| compound | symmetry | case | method | remark | defect formation energy [eV] |
|---|---|---|---|---|---|
| Mg2Ti3O8 | P63mc | neutral Mg vacancy (4-fold site), 26-atom cell, from the pure elements | LAK | doubtful: it includes the strain energy of another functional's geometry | 8.86 |